DFT results

* Zr2CoCu (Pm), +1.5% uniaxial strain along [001]: PBEsol average DOS within approximately ±0.2 eV of the Fermi level 0.888 states/eV per atom, average electron speed at the Fermi level 2.251 10⁵ m/s
* CuW (#123): LDA average DOS within approximately ±0.2 eV of the Fermi level 0.719 states/eV per atom, average electron speed at the Fermi level 5.469 10⁵ m/s
* bcc iron (#229): PBEsol average DOS within approximately ±0.2 eV of the Fermi level 0.964 states/eV per atom, average electron speed at the Fermi level 3.996 10⁵ m/s, DOS spin polarization near EF 47.23 %, largest atomic spin magnetic moment 2.205 Bohr magnetons; vs measured: ordered moment 2.18 μB (for Fe, net of 3d and 4s parts, neutron diffraction)
* VTi2GeSi5 (#107): PBE average DOS within approximately ±0.2 eV of the Fermi level 0.677 states/eV per atom
* TaWSe4, isolated sheet, +2% in-plane uniaxial strain perpendicular to the shortest lattice vector, other dimensions fixed: PW91 average DOS within approximately ±0.2 eV of the Fermi level 0.504 states/eV per atom
* hexagonal tantalum diboride, ε_biax = +1.5% in the (0001) plane: LDA average DOS within approximately ±0.2 eV of the Fermi level 0.300 states/eV per atom, average electron speed at the Fermi level 9.264 10⁵ m/s, E_strain 7.214 meV per atom, ⟨σ∥⟩ (tension positive) 8.839 GPa
* SbTe4 (#124), (001) in-plane biaxial strain of -2.25%, no out-of-plane cell relaxation: PBE (remark: doubtful) average DOS within approximately ±0.2 eV of the Fermi level 0.309 states/eV per atom, E_strain 10.25 meV per atom
* alpha′-Ag3In: r2SCAN average DOS within approximately ±0.2 eV of the Fermi level 0.290 states/eV per atom, average electron speed at the Fermi level 12.69 10⁵ m/s
* Ag2PdSn (#6), -3% [001] uniaxial strain: PBE average DOS within approximately ±0.2 eV of the Fermi level 0.344 states/eV per atom, E_strain 4.508 meV per atom, uniaxial stress (+ tensile, − compressive) -2.767 GPa
* C15 YIr2 (Fd-3m): r2SCAN average DOS within approximately ±0.2 eV of the Fermi level 0.560 states/eV per atom
* RuAl (ruthenium aluminide) (#123), lattice parameters set to RuNi values: r2SCAN average DOS within approximately ±0.2 eV of the Fermi level 0.916 states/eV per atom, average electron speed at the Fermi level 5.488 10⁵ m/s
* ZrTaNb2N4 (#166): PBEsol average DOS within approximately ±0.2 eV of the Fermi level 0.394 states/eV per atom
* B20 manganese monosilicide: PBE average DOS within approximately ±0.2 eV of the Fermi level 0.606 states/eV per atom, DOS spin polarization near EF -54.51 %, largest atomic spin magnetic moment 1.023 Bohr magnetons; vs measured: ordered moment 0.4 μB (B20, for Mn, approximate, low-temperature helical phase)
* RuIrSi4 (#166): rSCAN average DOS within approximately ±0.2 eV of the Fermi level 0.374 states/eV per atom
* Pt2GeSi (#26), ε_biax = +1% in the (001) plane: PBEsol average DOS within approximately ±0.2 eV of the Fermi level 0.240 states/eV per atom, E_strain 2.223 meV per atom, ⟨σ∥⟩ (tension positive) 2.231 GPa
* TaW6Mo (R-3m), +6.75% shear strain between [0001] and [1-100]: LAK average DOS within approximately ±0.2 eV of the Fermi level 0.343 states/eV per atom, E_strain 34.87 meV per atom, shear stress component 9.915 GPa